Simulation summary

Calculations on CuPt-ordered GaP0.5As0.5(11-20) (R3m) (6.0 Å thick layer) with HSE06@PBE yield an electron affinity of 4.58 eV.
With rVV10, we obtain for WMo2VS6O2 (Cm) (remark: doubtful: it includes the strain energy of another functional's geometry) an energy of mixing from WMo2VS8 and WMo2VO8 in the Cm structure of 29.19 meV/atom.
With rev-vdW-DF2, we obtain for PtCu3Al6 (P3m1) a density of states within about 0.4 eV of the Fermi level of 0.251 states/eV per atom.
Calculations on a two-dimensional structure of WSTe (P-3m1) (3 monolayers) with DFT (PBE) (remark: doubtful) yield an ionization potential of 4.94 eV.
Calculations on NbWSi4 (Cmmm) with DFT (PBE) yield a density of states within about 0.2 eV of the Fermi level of 0.254 states/eV per atom.
With DFT (LDA), we obtain for Ni substituting for Cu (next to 6 Al and 4 Co) in CoCuAl2 (Cmmm) (1 in 9) a substitution energy of -0.60 eV.
Calculations on Nb substituting for Sn (Nb_Sn) in SnGeSiN4 (Cc) (1 out of 4) with DFT (PBEsol) yield a substitution energy of -1.57 eV.
Calculations on a sheet of tetradymite-type Sb2SeTe2 (R-3m) (2 layers) with DFT (LDA) yield an electron affinity of 4.65 eV.
Calculations on MgHf2N3I(110) (P4/mmm) (4.5 Å thick layer) with MACE-MPA-0 (machine-learned potential) yield a surface energy of 0.58 J/m².
Calculations on ordered TaTe1.5S0.5 (P3m1) with rev-vdW-DF2 yield a formation energy of -0.49 eV per atom.
With DFT (PBE), we obtain for the (11-20) surface of Ga3PAsSb (P3m1) (6.1 Å film) an electron affinity of 4.65 eV.
Calculations on ordered Si0.5Ge0.5 (P3m1) with DFT (r2SCAN) yield a calculated smallest direct gap of 1.109 eV.